Computed values

Calculations on CdMg5S6 (space group P31m) with PBEsol+D3 yield a CdS–MgS mixing energy (P63mc endmembers as reference) of 0.568 meV per atom.